DFT results

* LaMnSbO (P4/nmm, tetragonal): DFT (r2SCAN) nearest neighbours (La–O) 2.41 Å, nearest neighbours (Mn–Sb) 2.73 Å
* MgZnSe₂ (Cm, monoclinic): r2SCAN+rVV10 nearest neighbours (Zn–Se) 2.45 Å, nearest neighbours (Mg–Se) 2.55 Å
* LiCrP₂S₆ (C2/c, monoclinic): r2SCAN+rVV10 nearest neighbours (P–S) 2.02 Å, nearest neighbours (Cr–S) 2.43 Å, nearest neighbours (Li–S) 2.61 Å
* CoTi₂S₄ (C2/m, monoclinic): DFT (r2SCAN) nearest neighbours (Co–S) 2.36 Å, nearest neighbours (Ti–S) 2.42 Å